DFT results

PBEsol predicts that gold as a solute on the (111) face of Ni (Fm-3m) (substitutional Au in the topmost Ni layer midway between close-packed steps (type B, triangular microfacet), Au–Au spacing 7.3 Å in the step direction, unreconstructed vicinal (332) with 11.3 Å terraces) has an atomic magnetic moment of gold of 0.0 μB.